DFT results

1. B₈FeW (C2/m, monoclinic): PBE calculated density 6.754 g/cm³, average nearest-neighbor distance 1.812 Å, a-axis lattice constant 7.387 Å, b lattice parameter 3.012 Å, lattice constant c 7.288 Å, lattice angle β of the conventional cell 98.48 °
2. Pb₂SSe (P4̄m2, tetragonal): PBE calculated density 5.623 g/cm³, average nearest-neighbor distance 2.906 Å, a-axis lattice constant 4.791 Å, lattice constant c 6.760 Å, average distance from the Pb site to its 4 nearest neighbors 2.932 Å
3. O₆Pb₂SbTa (Amm2, orthorhombic): PBE calculated density 7.191 g/cm³, average nearest-neighbor distance 2.012 Å, a-axis lattice constant 8.027 Å, b lattice parameter 6.214 Å, lattice constant c 7.529 Å, average distance from the Sb site to its 6 nearest neighbors 2.430 Å
4. AuBr₆InK₂ (Fm3̄m, cubic): PBE calculated density 4.275 g/cm³, average nearest-neighbor distance 2.992 Å, a-axis lattice constant 11.05 Å, average distance from the K site to its 12 nearest neighbors 3.908 Å
5. NbSTe (P6̄m2, hexagonal): PBE+D3(BJ) calculated density 6.546 g/cm³, average nearest-neighbor distance 2.634 Å, a-axis lattice constant 3.387 Å, lattice constant c 12.90 Å, average distance from the Nb site to its 6 nearest neighbors 2.634 Å
6. LiNaSe (F4̄3m, cubic), -2.25% biaxial strain in the (001) plane: PBE calculated density 2.728 g/cm³, average nearest-neighbor distance 2.783 Å, shortest Na nearest-neighbour distance 2.783 Å, longest Na bond length in the first coordination shell 2.783 Å, lattice strain perpendicular to the (001) planes 1.393 %
7. AsBNSb (R3m, rhombohedral): PBE+D3(BJ) calculated density 5.564 g/cm³, average nearest-neighbor distance 2.160 Å, a-axis lattice constant 2.739 Å, lattice constant c 30.53 Å, average distance from the B site to its 3 nearest neighbors 1.581 Å
8. CdS₂Zn (P3m1, trigonal): PBEsol calculated density 4.577 g/cm³, average nearest-neighbor distance 2.390 Å, a-axis lattice constant 3.938 Å, lattice constant c 13.07 Å, average distance from the S site to its 4 nearest neighbors 2.428 Å
9. GaMnNi₂ (Fm3̄m, cubic): PBEsol calculated density 8.631 g/cm³, average nearest-neighbor distance 2.473 Å, a-axis lattice constant 5.711 Å, average distance from the Ni site to its 8 nearest neighbors 2.473 Å [lab value: density 8.13 g/cm³ (L21, 293 K, X-ray density from cell 5.827 A, X-ray diffraction), a = 5.825 Å (L2_1, 298 K)]
10. Al₈As₆PSb (Pmm2, orthorhombic): PBEsol calculated density 3.640 g/cm³, average nearest-neighbor distance 2.449 Å, a-axis lattice constant 8.089 Å, b lattice parameter 8.093 Å, lattice constant c 5.701 Å, average distance from the Al site to its 4 nearest neighbors 2.476 Å
11. CsCl-type LuHg (Pm-3m): PBEsol calculated density 13.44 g/cm³, average nearest-neighbor distance 3.112 Å, a-axis lattice constant 3.593 Å, average distance from the Lu site to its 8 nearest neighbors 3.112 Å [lab value: a = 3.607 Å (CsCl type, 298 K)]
12. Al₂Cu (I4/mcm, tetragonal), at 9 GPa: PBEsol calculated density 4.822 g/cm³, average nearest-neighbor distance 2.451 Å, minimum distance from Cu to any other atom 2.341 Å [lab value: Al2Cu (θ, I4/mcm) at ambient pressure: density 4.27 g/cm³]